SnO2, sheet, +1% uniaxial strain in its plane, at right angles to a shortest lattice vector by rigid-ion Morse (force field) -> energy relative to the unstrained structure 1.364 meV per atom, 2D uniaxial stress σ (positive in tension) 1.431 N/m
monoclinic ordered Ge₀.₂₅Si₀.₇₅O₂ in No. 12, under uniaxial strain of +1% in the [001] direction by rigid-ion Morse (force field) -> energy relative to the unstrained structure 0.941 meV per atom, σ_uniaxial (tensile > 0) 3.455 GPa
orthorhombic intermetallic Fe₃Co₂Ni₇ in No. 47, under biaxial strain of -2% in the (001) plane by EAM (force field) -> energy relative to the unstrained structure 4.592 meV per atom, mean biaxial stress (tension positive) -3.525 GPa
orthorhombic zirconium nickel silicide ZrNiSi₂ in No. 31, +1.5% biaxial strain in (100), no Poisson relaxation by SevenNet-0 (machine-learned potential) -> energy relative to the unstrained structure 5.776 meV per atom, mean biaxial stress (tension positive) 4.039 GPa
MnTi2SnO6 in R3, +1% biaxial strain in the (0001) plane by CHGNet 0.3.0 (machine-learned potential) -> energy relative to the unstrained structure 1.814 meV per atom, mean biaxial stress (tension positive) 2.299 GPa
monoclinic lithium niobium oxide LiNbO₃ in No. 14, under uniaxial strain of -2.25% in the [100] direction by PET-OMAD-S (machine-learned potential) -> energy relative to the unstrained structure 0.968 meV per atom, σ_uniaxial (tensile > 0) -1.147 GPa
tetragonal lead hafnium titanium oxide Pb₂HfTiO₆ in No. 99, under biaxial strain of +1% in the (001) plane by PET-OMat-S (machine-learned potential) -> energy relative to the unstrained structure 1.738 meV per atom, mean biaxial stress (tension positive) 2.046 GPa
LaCu4Ni in Cmmm, -1% biaxial strain in the (001) plane by CHGNet 0.3.0 (machine-learned potential) -> energy relative to the unstrained structure 1.303 meV per atom, mean biaxial stress (tension positive) -1.421 GPa